DFT results

We ran DD-r2SCAN on Sr_Zr in monoclinic ZrO2 (total magnetic moment 0 μB for q = 0 and 1 μB for q = -1, metastable configuration at q = -1) (remark: one charge is never the lowest (negative U); one vibration describes it poorly; such values missed their lab check) and found that its effective phonon energy (charge 0, along the 0/-1 configuration coordinate) is 72 meV, its Huang Rhys factor (charge -1, from the geometry of charge 0) is 96 and its effective phonon energy (charge -1, along the 0/-1 configuration coordinate) is 40 meV.